Relaxed structures from a DFT study of these cases:
- C on O's site with added H near the interface of amorphous HfO2 on amorphous InGaZnO4
- C on O's site near the interface of amorphous HfO2 on amorphous InGaZnO4

They can include metastable forms and reference structures, such as a clean host or a free molecule. Learned potentials proposed many of the starting structures, and made any amorphous part.

A periodic cell (CGa20HHf40In20O159Zn20, net moment 1 μB), relaxed in r2SCAN:
261
Lattice="11 0 0 0 11 0 0 0 26.3517" pbc="T T T"
O 7.92 1.081 0.051
O 6.026 8.392 0.107
In 1.676 9.304 0.237
O 4.324 5.703 0.447
O 5.207 0.073 0.485
Ga 0.833 4.29 0.747
C 10.256 5.459 0.72
O 3.399 8.262 0.668
In 9.682 1.943 0.922
H 9.406 4.785 0.855
Zn 5.173 2.007 0.99
O 0.115 7.904 1.114
O 7.635 9.764 1.509
Zn 6.949 7.494 1.575
O 7.065 5.412 1.753
In 4.811 9.545 1.81
In 1.886 1.002 1.92
In 9.675 9.477 1.876
O 0.715 10.26 1.863
Zn 7.234 0.574 2.028
O 0.629 2.741 1.978
O 1.843 5.304 2.087
O 3.626 2.147 2.236
In 3.593 6.59 2.213
O 6.542 2.357 2.398
Ga 0.612 6.726 2.472
O 8.682 7.461 2.469
O 9.218 0.836 2.684
Ga 8.68 5.542 2.761
O 5.324 7.733 2.796
O 3.19 10.42 2.847
O 9.117 3.713 2.897
Zn 6.048 4.121 2.86
Zn 2.918 3.755 2.957
O 1.936 7.816 3.109
O 5.84 10.81 3.409
O 4.463 4.882 3.516
Ga 1.59 9.596 3.598
Zn 4.234 0.906 3.729
O 10.454 5.964 3.715
In 0.064 3.843 3.809
Zn 8.042 2.39 3.872
O 10.327 9.323 3.955
O 1.226 0.587 4.101
O 7.752 5.944 4.514
In 10.192 0.41 4.617
O 1.952 3.945 4.642
In 9.138 7.703 4.63
In 5.737 7.206 4.76
Ga 6.816 10.374 4.869
O 3.621 6.82 4.978
O 6.701 3.259 5.066
O 7.259 8.637 5.067
O 8.149 0.681 5.241
O 10.269 2.586 5.251
O 3.722 1.7 5.404
O 2.038 9.413 5.462
In 3.611 4.81 5.571
Ga 7.26 4.786 5.888
In 2.003 0.619 6.105
Zn 5.383 2.155 6.116
Ga 2.98 8.008 6.174
O 5.671 5.66 6.282
O 5.958 0.09 6.351
O 10.951 10.751 6.52
O 9.916 7.549 6.555
O 4.747 8.467 6.726
Zn 0.402 8.821 6.829
Ga 10.656 3.055 6.977
Ga 7.728 0.987 7.101
O 8.332 4.896 7.387
O 0.074 4.774 7.468
O 1.822 7.44 7.467
Ga 4.863 10.137 7.492
O 3.297 4.499 7.592
Ga 9.755 6.098 7.626
O 1.006 1.917 7.65
O 6.455 2.253 7.723
Zn 5.571 6.969 7.74
O 3.126 10.713 7.721
O 9.187 2.177 7.78
Zn 1.744 5.607 8.133
O 8.45 10.601 8.079
In 10.39 0.406 8.464
O 7.215 7.26 8.695
In 7.802 3.471 8.934
O 0.585 9.554 8.864
O 5.744 10.407 9.059
Zn 2.037 2.263 9.194
Ga 4.21 4.527 9.282
O 4.518 6.436 9.26
In 7.56 9.187 9.266
Ga 2.372 9.992 9.278
O 10.257 6.685 9.356
Zn 5.505 1.386 9.455
O 3.942 2.668 9.565
O 6.102 4.472 10.013
O 3.649 8.897 9.999
O 2.409 5.385 10.12
Ga 10.892 8.346 10.098
O 2.169 0.459 10.315
O 7.181 1.958 10.284
O 10.092 0.944 10.431
Ga 3.157 7.136 10.543
O 9.034 3.971 10.581
In 6.333 6.588 10.565
O 9.264 9.047 10.615
Ga 9.636 5.693 10.799
O 1.346 2.748 10.967
O 1.4 7.904 11.074
O 6.484 8.759 11.091
Ga 4.922 9.834 11.107
O 5.076 0.662 11.325
In 8.305 0.634 11.366
Zn 0.655 0.612 11.574
In 3.406 1.828 11.595
O 8.182 6.43 11.63
Zn 6.753 3.32 11.71
Ga 1.713 4.402 11.654
O 0.012 5.212 11.91
O 4.543 6.739 11.877
O 3.506 3.909 12.144
In 9.869 3.211 12.433
In 8.578 8.441 12.565
O 0.271 9.937 12.55
O 4.224 9.403 12.782
O 7.934 2.157 12.884
Ga 4.464 5.225 12.89
Ga 1.062 8.321 12.964
O 8.032 10.488 13.023
O 6.185 4.519 13.134
O 10.784 1.548 13.202
O 2.649 0.999 13.334
O 2.017 6.684 13.439
O 10.392 7.477 13.352
Zn 5.518 8.25 13.489
O 1.189 3.909 13.59
Zn 7.76 5.775 13.699
O 7.211 7.609 13.846
O 9.394 4.588 13.966
Zn 10.294 10.706 13.96
Hf 0.226 5.714 14.12
Zn 3.29 10.309 14.163
Hf 1.44 2.117 14.468
Hf 7.418 0.955 14.615
O 4.261 5.515 14.716
O 1.849 8.852 14.728
O 5.651 2.247 15.058
Hf 2.987 7.132 15.264
O 4.705 8.219 15.319
Hf 5.666 4.224 15.394
O 8.973 10.868 15.371
O 0.676 0.309 15.504
O 7.343 5.184 15.645
O 8.431 2.346 15.7
O 6.093 10.825 15.722
O 2.887 2.619 15.844
O 1.644 5.652 15.819
O 0.096 2.788 15.922
O 10.191 6.009 15.895
O 3.353 10.731 16.061
Hf 9.185 4.258 16.174
Hf 4.527 1.26 16.527
Hf 10 1.151 16.556
Hf 1.301 9.733 16.711
Hf 5.84 9.037 16.772
O 7.507 8.023 16.913
O 2.393 7.854 17.127
O 10.794 8.257 17.107
O 5.385 4.271 17.327
Hf 0.586 6.41 17.428
Hf 1.764 3.351 17.475
O 10.877 4.333 17.64
O 10.483 10.6 17.798
O 8.294 4.608 17.93
O 5.08 7.406 17.9
O 5.86 1.475 18.038
Hf 6.734 6.102 18.136
Hf 9.03 8.745 18.117
O 9.313 1.962 18.275
O 3.47 2.272 18.261
O 2.24 10.267 18.346
O 2.1 5.144 18.544
O 5.094 9.926 18.511
O 7.941 10.388 18.526
O 1.02 1.984 18.654
Hf 3.536 8.502 19
Hf 5.221 3.216 19.157
O 8.101 7.185 19.194
Hf 9.81 3.751 19.275
O 10.569 6.147 19.29
Hf 9.669 0.398 19.626
Hf 6.306 0.248 19.734
Hf 2.555 0.843 19.68
O 5.81 5.298 19.679
O 1.654 7.775 19.672
O 9.965 8.978 19.943
O 6.842 2.528 20.184
O 4.561 1.273 20.372
Hf 1.357 5.766 20.354
O 8.603 4.765 20.478
O 0.515 0.164 20.599
O 4.251 7.594 20.641
O 3.002 9.928 20.601
O 9.7 2.182 20.722
O 0.391 4.041 20.711
O 4.14 3.821 20.779
O 8.099 0.156 20.9
Hf 9.235 6.654 20.891
Hf 0.777 9.12 21.014
O 2.261 1.99 21.385
O 5.976 9.908 21.425
Hf 4.637 5.712 21.563
O 0.133 7.021 21.718
Hf 7.555 3.565 21.759
Hf 0.366 2.238 21.864
O 7.912 7.804 21.863
O 2.525 5.926 21.963
Hf 4.171 9.222 22.241
Hf 4.122 2.335 22.318
O 6.46 5.196 22.261
Hf 7.886 9.762 22.372
O 10.062 9.525 22.545
O 2.066 8.689 22.575
O 4.031 0.223 22.838
O 8.871 5.527 22.811
O 6.169 2.445 22.89
O 5.042 7.368 23.076
O 8.785 2.8 23.202
O 4.113 4.275 23.211
O 0.579 0.803 23.435
Hf 1.519 6.962 23.421
O 0.454 3.396 23.507
Hf 7.178 6.713 23.534
O 8.498 0.094 23.997
O 7.166 8.786 24.078
O 3.246 2.108 24.297
Hf 9.697 4.38 24.296
Hf 10.388 10.381 24.346
Hf 7.348 1.989 24.546
O 0.016 6.042 24.45
O 3.954 9.261 24.501
O 6.11 0.338 24.589
O 2.902 6.327 24.707
Hf 4.122 0.231 24.867
O 5.829 5.833 24.89
O 0.623 8.634 24.867
Hf 1.2 2.02 24.986
Hf 3.949 4.332 25.182
O 8.398 6.475 25.179
Hf 4.535 7.406 25.316
O 8.106 3.718 25.424
O 5.501 3.085 25.781
Hf 10.097 7.272 25.758
Hf 7.256 10.013 25.761
O 10.871 0.671 25.931
O 10.645 3.182 25.857
O 9.272 9.266 25.878
O 2.203 3.647 26.038
O 2.416 0.371 26.146
Zn 6.782 4.836 26.273

A periodic cell (CGa20HHf40In20O159Zn20, charge +3), relaxed in r2SCAN:
261
Lattice="11 0 0 0 11 0 0 0 26.3517" pbc="T T T"
O 7.894 1.082 0.122
In 1.702 9.078 0.126
O 6.076 8.413 0.326
O 4.533 5.686 0.396
O 5.176 0.028 0.463
Ga 0.994 4.883 0.485
O 10.819 7.544 0.563
C 10.449 6.154 0.719
O 3.472 8.224 0.664
In 9.663 2.24 0.91
Zn 5.151 1.955 0.966
H 7.211 3.036 1.504
O 7.776 9.823 1.602
O 0.736 2.396 1.738
O 7.308 5.408 1.811
Zn 6.931 7.373 1.772
In 9.731 9.113 1.759
O 0.744 9.928 1.788
In 1.931 0.752 1.851
In 4.795 9.568 1.903
Zn 7.425 0.638 2.148
O 1.958 5.131 2.089
In 3.613 6.518 2.086
O 6.632 2.638 2.172
O 3.682 1.987 2.263
Ga 9.372 5.649 2.354
O 9.418 3.74 2.604
O 8.679 7.471 2.595
Zn 3.041 3.669 2.808
O 9.163 1.144 2.941
O 5.219 7.723 2.927
O 1.918 7.547 3.013
O 3.091 10.326 3.015
Zn 6.236 4.442 3.132
O 5.872 10.99 3.24
In 0.208 2.967 3.649
O 4.427 4.927 3.571
Ga 1.465 9.243 3.551
Zn 4.144 0.863 3.902
Ga 1.3 5.964 3.878
O 10.4 9.253 3.921
Zn 8.346 2.674 4.017
O 10.466 5.983 3.982
O 1.036 0.936 4.179
O 1.741 4.095 4.409
In 10.035 0.207 4.685
O 7.551 6.027 4.687
In 9.117 7.587 4.675
Ga 6.681 10.405 4.796
O 6.748 3.314 4.942
In 5.767 7.218 4.851
O 7.227 8.718 5.065
O 9.979 2.651 5.295
O 2.588 6.331 5.277
O 8.013 0.544 5.44
O 3.622 2.169 5.396
O 1.857 9.318 5.402
In 3.486 4.438 5.662
O 5.226 0.034 5.767
Zn 5.437 2.08 6.008
Ga 7.113 4.812 5.977
In 1.868 0.628 6.099
Ga 2.686 7.87 6.216
O 5.402 5.57 6.271
O 4.54 8.258 6.485
O 10.867 10.783 6.585
O 9.771 7.609 6.659
Ga 10.555 3.161 6.968
Zn 0.23 8.863 6.985
Ga 7.89 1.002 7.231
Ga 4.673 10.023 7.196
O 8.201 4.88 7.455
O 10.96 4.854 7.508
O 0.943 2.004 7.588
O 6.463 2.133 7.615
O 2.971 10.606 7.609
O 3.09 4.421 7.718
Ga 9.602 6.133 7.699
Zn 5.395 6.903 7.738
O 1.728 7.589 7.748
O 9.196 2.242 7.893
Zn 1.643 5.672 8.18
O 8.53 10.678 8.303
In 10.462 0.528 8.615
O 7.093 7.235 8.609
O 5.787 10.367 8.56
O 0.452 9.613 8.934
In 7.699 3.453 8.978
Zn 2.05 2.359 9.096
In 7.479 9.159 9.177
Ga 2.291 9.929 9.239
Zn 5.473 1.231 9.311
O 4.436 6.391 9.286
Ga 4.117 4.486 9.352
O 10.139 6.708 9.424
O 3.965 2.597 9.504
O 3.606 8.865 9.942
O 6.039 4.457 10.041
O 2.083 0.448 10.208
O 2.338 5.391 10.187
Ga 10.789 8.373 10.152
O 7.084 1.891 10.26
In 6.296 6.582 10.534
O 10.056 1.103 10.566
Ga 3.084 7.124 10.556
O 9.159 9.103 10.649
O 8.858 3.985 10.67
O 1.394 2.732 10.927
Ga 9.569 5.678 10.857
O 6.393 8.775 10.992
O 4.997 0.518 11.127
O 1.345 7.94 11.068
Ga 4.793 9.726 11.142
In 8.236 0.558 11.327
In 3.4 1.778 11.488
Zn 0.665 0.636 11.592
O 8.122 6.47 11.645
Zn 6.771 3.332 11.702
Ga 1.711 4.365 11.683
O 10.943 5.111 11.932
O 4.536 6.73 11.89
O 3.579 3.871 12.047
In 9.803 3.159 12.429
In 8.562 8.455 12.602
O 0.246 9.959 12.558
O 4.13 9.321 12.794
O 7.901 2.127 12.876
Ga 4.496 5.175 12.859
Ga 1.039 8.337 12.957
O 8.052 10.499 13.069
O 6.24 4.531 13.18
O 2.687 1.01 13.292
O 10.815 1.589 13.264
O 10.376 7.457 13.333
O 1.984 6.691 13.404
Zn 5.474 8.15 13.421
O 1.292 3.946 13.585
Zn 7.796 5.798 13.726
O 7.188 7.611 13.865
O 9.381 4.569 14.026
Zn 10.296 10.74 13.973
Hf 0.218 5.702 14.106
Zn 3.271 10.322 14.149
Hf 1.49 2.141 14.439
Hf 7.478 0.991 14.628
O 4.261 5.484 14.684
O 1.852 8.865 14.711
O 5.714 2.284 15.055
Hf 3.003 7.121 15.19
O 4.723 8.193 15.265
Hf 5.711 4.255 15.372
O 9.027 10.911 15.429
O 0.732 0.344 15.532
O 8.493 2.387 15.745
O 6.102 10.861 15.66
O 2.939 2.611 15.835
O 7.359 5.269 15.811
O 1.669 5.655 15.792
O 0.175 2.832 15.931
O 10.225 6.024 15.92
O 3.4 10.714 16.061
Hf 9.234 4.28 16.24
Hf 4.566 1.274 16.48
Hf 10.078 1.203 16.59
Hf 5.888 9.066 16.639
O 7.649 8.281 16.736
Hf 1.391 9.756 16.676
O 2.497 7.851 17.072
O 10.893 8.296 17.085
O 5.399 4.253 17.311
Hf 0.669 6.434 17.395
Hf 1.804 3.344 17.456
O 10.923 4.336 17.679
O 5.223 7.388 17.816
O 10.529 10.634 17.843
O 5.906 1.444 17.997
Hf 6.794 6.055 18.045
Hf 9.107 8.88 17.974
O 8.363 4.609 18.065
O 3.534 2.263 18.241
O 9.446 2.055 18.338
O 2.28 10.236 18.369
O 2.174 5.137 18.509
O 5.207 9.895 18.468
O 1.11 1.939 18.637
O 8.057 10.503 18.576
Hf 3.694 8.459 18.892
O 8.209 7.255 18.993
Hf 5.296 3.169 19.093
O 10.647 6.132 19.268
Hf 9.856 3.89 19.365
O 1.79 7.724 19.538
Hf 2.635 0.868 19.635
O 5.941 5.24 19.632
Hf 6.383 0.231 19.703
Hf 9.72 0.489 19.652
O 10.075 8.912 19.961
O 6.954 2.466 20.098
Hf 1.423 5.743 20.303
O 4.639 1.263 20.352
O 4.349 7.534 20.539
O 3.095 9.904 20.548
O 0.525 0.154 20.661
O 4.227 3.781 20.731
O 0.539 4.008 20.693
Hf 9.343 7.027 20.695
O 9.682 2.284 20.847
O 8.85 4.971 20.83
Hf 1.046 9.083 20.813
O 8.205 0.11 20.969
O 2.342 1.977 21.37
Hf 4.717 5.649 21.427
O 5.99 9.963 21.442
O 0.271 7.111 21.633
Hf 7.616 3.509 21.672
O 7.834 7.935 21.714
Hf 0.458 2.26 21.878
O 2.64 5.864 21.889
O 6.572 5.195 22.19
Hf 4.213 9.259 22.205
Hf 4.194 2.314 22.302
O 2.163 8.712 22.49
Hf 7.819 9.884 22.504
O 4.044 0.228 22.846
O 6.245 2.405 22.832
O 5.008 7.361 22.992
O 9.714 9.127 23.143
O 4.253 4.279 23.172
O 8.698 3.181 23.33
Hf 1.774 6.942 23.336
Hf 7.007 6.852 23.27
O 0.687 0.883 23.465
O 0.456 3.415 23.548
O 8.874 6.219 23.67
O 8.577 0.387 23.866
O 7.18 8.739 24.231
O 3.324 2.147 24.349
O 0.282 6.136 24.35
Hf 10.393 10.657 24.397
Hf 9.814 4.486 24.473
O 4.044 9.233 24.494
O 6.169 0.317 24.595
Hf 7.343 2.061 24.609
O 3.108 6.351 24.705
O 0.684 8.857 24.722
Hf 9.931 7.664 24.822
Hf 4.135 0.211 24.875
O 6.187 6.018 24.953
Hf 1.262 2.196 25.075
Hf 4.075 4.327 25.137
Hf 4.714 7.446 25.36
O 5.622 3.068 25.746
O 8.298 3.582 25.746
O 9.278 9.435 25.845
O 10.78 0.966 25.904
Hf 7.234 10.058 25.939
O 10.849 3.556 25.985
O 2.319 3.841 25.967
O 2.386 0.265 26.102
O 9.434 6.005 26.063
Zn 6.953 4.896 26.34

A periodic cell (CGa20HHf40In20O159Zn20, charge +1), relaxed in r2SCAN:
261
Lattice="11 0 0 0 11 0 0 0 26.3517" pbc="T T T"
O 7.8 1.032 0.053
In 1.755 9.223 0.095
O 5.141 0.043 0.421
O 4.228 5.697 0.43
O 0.535 7.603 0.669
O 3.465 8.239 0.682
In 9.429 2.289 0.839
Zn 5.217 1.962 0.945
Ga 1.188 4.155 0.922
H 9.829 5.753 0.938
O 8.917 7.599 1.287
Zn 6.895 7.342 1.378
O 7.497 9.744 1.521
O 0.715 10.142 1.748
In 1.887 0.905 1.823
O 6.839 5.329 1.774
C 9.595 6.426 1.798
In 4.899 9.487 1.772
In 9.61 9.771 1.794
Zn 7.217 0.573 2.049
O 3.706 1.997 2.224
O 0.949 2.778 2.208
O 1.583 5.358 2.192
In 3.464 6.54 2.219
O 6.646 2.399 2.319
Ga 0.388 6.814 2.543
O 9.257 0.841 2.567
O 5.358 7.633 2.712
O 9.226 3.594 2.782
Ga 8.424 5.258 2.752
O 3.217 10.329 2.775
Zn 5.82 3.981 2.904
O 1.837 7.8 3.074
Zn 2.86 3.336 3.27
O 5.867 10.759 3.418
O 4.244 4.77 3.483
Ga 1.652 9.562 3.546
Zn 4.228 0.746 3.723
O 10.117 9.243 3.829
Zn 8.101 2.362 3.894
In 0.106 4.017 3.931
O 1.223 0.472 4.032
O 10.722 6.055 4.305
O 7.781 5.912 4.446
In 10.203 0.371 4.566
In 5.739 7.258 4.715
In 9.28 7.555 4.777
Ga 6.894 10.316 4.85
O 1.945 3.824 4.877
O 3.627 6.864 4.884
O 6.682 3.277 4.982
O 7.354 8.57 4.961
O 8.175 0.679 5.194
O 10.24 2.595 5.202
O 3.726 1.607 5.353
O 2.046 9.396 5.43
In 3.578 4.893 5.59
Ga 7.243 4.78 5.865
In 1.994 0.573 6.084
Zn 5.376 2.114 6.072
Ga 2.992 8.006 6.143
O 5.675 5.697 6.211
O 6.008 0.046 6.314
O 10.951 10.72 6.474
O 4.777 8.45 6.672
O 9.841 7.633 6.76
Ga 10.664 3.033 6.944
Zn 0.428 8.795 6.883
Ga 7.735 0.972 7.082
O 8.32 4.889 7.354
O 1.848 7.403 7.427
O 0.06 4.737 7.516
Ga 4.886 10.12 7.464
O 1.005 1.881 7.624
O 3.325 4.524 7.601
O 6.46 2.255 7.659
Ga 9.758 6.073 7.677
Zn 5.574 6.954 7.734
O 3.141 10.674 7.693
O 9.189 2.163 7.752
O 8.466 10.579 8.036
Zn 1.739 5.583 8.153
In 10.396 0.386 8.441
O 7.216 7.244 8.69
In 7.806 3.457 8.915
O 0.607 9.539 8.854
O 5.767 10.403 9.022
Zn 2.033 2.25 9.178
In 7.58 9.175 9.245
Ga 4.216 4.522 9.298
O 4.53 6.435 9.262
Ga 2.395 9.986 9.275
Zn 5.501 1.374 9.439
O 10.286 6.656 9.396
O 3.945 2.657 9.543
O 6.11 4.464 10.007
O 3.67 8.89 9.991
O 2.413 5.387 10.126
Ga 10.904 8.337 10.103
O 7.181 1.944 10.25
O 2.17 0.455 10.297
O 10.094 0.929 10.405
O 9 3.969 10.595
In 6.338 6.59 10.566
Ga 3.166 7.136 10.551
O 9.274 9.04 10.6
Ga 9.63 5.683 10.827
O 1.362 2.739 10.954
O 1.418 7.917 11.078
O 6.503 8.769 11.079
Ga 4.933 9.825 11.111
O 5.077 0.651 11.303
In 8.307 0.639 11.354
Zn 0.651 0.611 11.563
In 3.41 1.823 11.583
O 8.177 6.434 11.64
Zn 6.771 3.342 11.691
Ga 1.718 4.389 11.658
O 0.006 5.181 11.923
O 4.552 6.738 11.88
O 3.525 3.907 12.121
In 9.851 3.216 12.453
In 8.585 8.448 12.557
O 0.267 9.943 12.555
O 4.231 9.399 12.78
O 7.92 2.161 12.874
Ga 4.473 5.22 12.89
Ga 1.06 8.328 12.968
O 8.08 10.502 13.027
O 6.199 4.529 13.141
O 10.781 1.554 13.193
O 2.649 1.002 13.326
O 10.396 7.467 13.335
O 2.016 6.687 13.445
Zn 5.522 8.247 13.495
O 1.211 3.911 13.594
Zn 7.765 5.795 13.715
O 7.222 7.63 13.852
Zn 10.263 10.72 13.949
O 9.392 4.595 13.984
Hf 0.232 5.712 14.123
Zn 3.289 10.31 14.151
Hf 1.436 2.112 14.464
Hf 7.42 0.977 14.624
O 4.26 5.516 14.714
O 1.848 8.857 14.728
O 5.654 2.264 15.06
Hf 2.987 7.132 15.265
O 4.705 8.216 15.32
Hf 5.678 4.241 15.393
O 8.968 10.895 15.393
O 0.664 0.323 15.512
O 8.427 2.37 15.716
O 7.348 5.215 15.671
O 6.086 10.838 15.709
O 2.882 2.622 15.836
O 1.647 5.651 15.833
O 0.094 2.809 15.922
O 10.195 6.028 15.896
O 3.349 10.734 16.05
Hf 9.186 4.279 16.191
Hf 4.512 1.273 16.51
Hf 10.001 1.175 16.575
Hf 1.303 9.746 16.701
Hf 5.836 9.055 16.762
O 7.508 8.057 16.912
O 2.395 7.866 17.126
O 10.794 8.281 17.11
O 5.381 4.303 17.327
Hf 0.582 6.432 17.43
Hf 1.758 3.379 17.459
O 10.87 4.356 17.649
O 10.474 10.624 17.823
O 5.08 7.423 17.908
O 5.843 1.489 18.022
O 8.299 4.631 17.962
Hf 6.738 6.128 18.135
Hf 9.029 8.781 18.117
O 9.325 2.003 18.306
O 3.46 2.299 18.25
O 2.242 10.286 18.336
O 2.1 5.163 18.548
O 5.091 9.94 18.506
O 7.943 10.422 18.533
O 1.015 2.012 18.644
Hf 3.543 8.517 18.991
Hf 5.21 3.233 19.129
O 8.103 7.211 19.183
Hf 9.805 3.811 19.299
O 10.568 6.154 19.302
Hf 9.664 0.444 19.642
Hf 6.297 0.27 19.722
Hf 2.535 0.868 19.66
O 5.831 5.313 19.694
O 1.656 7.797 19.658
O 9.965 8.963 19.961
O 6.829 2.525 20.151
Hf 1.369 5.805 20.348
O 4.54 1.287 20.36
O 8.622 4.813 20.547
O 0.519 0.205 20.593
O 2.987 9.939 20.588
O 0.4 4.082 20.742
O 4.255 7.611 20.659
O 9.682 2.23 20.782
O 4.154 3.846 20.767
O 8.085 0.195 20.89
Hf 9.232 6.739 20.898
Hf 0.8 9.153 20.997
O 2.251 2.041 21.362
O 5.964 9.945 21.437
Hf 4.656 5.718 21.56
Hf 7.511 3.573 21.723
O 0.141 7.078 21.721
O 7.85 7.854 21.84
Hf 0.375 2.321 21.869
O 2.528 5.945 21.963
Hf 4.155 9.22 22.227
Hf 4.115 2.33 22.282
O 6.489 5.225 22.288
Hf 7.875 9.81 22.361
O 10.027 9.676 22.521
O 2.075 8.693 22.556
O 3.989 0.21 22.815
O 6.146 2.411 22.856
O 8.943 5.729 22.855
O 5.121 7.431 23.131
O 4.147 4.29 23.182
O 8.657 3.031 23.297
O 0.657 0.91 23.439
Hf 1.48 6.984 23.414
O 0.366 3.467 23.59
Hf 7.226 6.736 23.563
O 8.472 0.245 23.933
O 7.477 8.748 24.158
O 3.247 2.124 24.253
Hf 10.382 10.581 24.284
Hf 9.663 4.563 24.397
O 6.077 0.269 24.514
Hf 7.299 1.977 24.538
O 3.843 9.247 24.529
O 0.001 6.166 24.566
O 2.902 6.308 24.643
O 0.51 8.817 24.708
Hf 4.065 0.226 24.83
O 5.857 5.793 24.926
Hf 1.202 2.191 24.988
Hf 4.059 4.33 25.148
O 8.476 6.217 25.283
Hf 4.493 7.382 25.316
O 5.591 3.038 25.713
O 8.296 3.524 25.714
Hf 10.045 7.57 25.751
Hf 7.218 10.055 25.764
O 10.713 1.113 25.871
O 9.349 9.566 25.921
O 2.305 0.36 26.067
O 2.424 3.529 26.114
O 10.789 3.751 26.176
Zn 6.898 4.782 26.249
O 6.037 8.377 26.335
